Simulation summary

r2SCAN+rVV10 run on YbI2 (space group P-3m1, no. 164) finished: gap slope with pressure = -130 meV/GPa, calculated gap slope with log volume = 1.91 eV, calculated least direct gap slope with log volume = 1.82 eV, hydrostatic bulk modulus = 14.7 GPa
r2SCAN+rVV10 run on C6H8AgBrN2 (space group P21/c) finished: gap slope with pressure = -120 meV/GPa, calculated gap slope with log volume = 1.82 eV, calculated least direct gap slope with log volume = 1.82 eV, hydrostatic bulk modulus = 15.2 GPa
r2SCAN run on RhAsP (space group P2_1/c, no. 14) finished: gap slope with pressure = 4.8 meV/GPa, calculated gap slope with log volume = -0.76 eV, calculated least direct gap slope with log volume = -0.34 eV, hydrostatic bulk modulus = 160 GPa
r2SCAN run on BaPdF5 (space group C2/c) finished: gap slope with pressure = -19.0 meV/GPa, calculated gap slope with log volume = 0.70 eV, calculated least direct gap slope with log volume = 0.35 eV, log moment slope with log volume = 0.31, hydrostatic bulk modulus = 36.8 GPa